Computed values

At the PBEsol level, InBN2 (P-4m2) (remark: without LO-TO splitting) shows a maximum zone-center phonon frequency (no LO-TO splitting) of 881 cm⁻¹.

At the r2SCAN level, Sn2AgSc (P4/mmm) (remark: doubtful) shows a ⟨v_F⟩ of 6.102 10⁵ m/s.

According to MACE-MPA-0 (machine-learned potential), Cd2ZnO3 (Cc) has a ΔH_f of -1.27 eV/atom.

At the r2SCAN level, IrRbS2 (R-3m) (remark: without LO-TO splitting) shows a maximum zone-center phonon frequency (no LO-TO splitting) of 346 cm⁻¹.

According to HSE06, AlPt2Sc3 (Immm) has a ΔH_f of -1.15 eV/atom.

At the r2SCAN level, ordered Sr0.75Ca0.25O (Pm-3m) ([001] axis strained uniaxially by -1%) shows a lowest optical phonon frequency at Γ (imaginary shown as negative) of 90.54 cm⁻¹.

According to PET-MAD-S 1.6 (machine-learned potential), CrTi2 (Cmcm) ([010] axis strained uniaxially by -1.2%) has a lowest optical phonon frequency at Γ (imaginary shown as negative) of 126.4 cm⁻¹.

At the r2SCAN+rVV10 level, ordered Mg0.75Zn0.25O (P4/mmm) (remark: doubtful: it includes the strain energy of another functional's geometry) shows a ΔH_f of -2.73 eV/atom.

At the PBEsol+D3(BJ) level, BiRb2Cs (Fm-3m) shows a ΔH_f of -0.45 eV/atom.

According to HSE06, ordered Cd0.75Zn0.25Se (Amm2) has a cell volume per atom of 27.5 Å^3/atom.

According to r2SCAN, C15 Co2Nb (Fd-3m) (biaxially strained by +2% in the (001) plane) has a N(E) within ~0.2 eV of E_F of 1.533 states/eV per atom, an E_strain of 12.57 meV/atom and a mean biaxial stress (tension positive) of 7.701 GPa.

At the SOGGA level, In5GaAs2Sb4 (C2) (+4.5% biaxial strain in the (001) plane, other dimensions held) shows an E_strain of 39.97 meV/atom and a mean biaxial stress (tension positive) of 4.183 GPa.